Simulation summary

hybrid DFT (HSE06) predicts that Rb$_{2}$Y$_{2}$PaSe$_{6}$ (C2/m, #12) has a calculated bandgap energy of 2.1 eV.